First-principles data

MgPbZnS3 (P3m1)
functional: PBEsol
formation energy: -0.81 eV/atom

cubic Ag2O, (110) in-plane biaxial strain of -0.8%
functional: PBEsol
energy relative to the unstrained cell: -0.113 meV/atom
mean in-plane stress, positive in tension: 0.095 GPa